DFT results

- cyclo[C(O)CCHCH$_{2}$CHCCH$_{2}$CH$_{2}$]* on Pt(111): rev-vdW-DF2 closest O(ads)–Pt(surf) contact 2.13 Å, closest C(ads)–Pt(surf) contact 2.04 Å, adsorbate O–C bond length 1.28 Å, longest C-C bond length in the adsorbate 1.56 Å